Calculated properties

Mn3FeGe2 [Ibam, #72]
functional: r2SCAN+rVV10
volumetric mass density: 7.06 g/cm³
energy relative to competing phases: 17 meV per atom
E_coh: 4.08 eV atom⁻¹
density of states at the Fermi level: 0.73 per eV per atom

AsSe2 [C2, #5]
functional: DFT (r2SCAN)
net magnetization: 0.00 μ_B/atom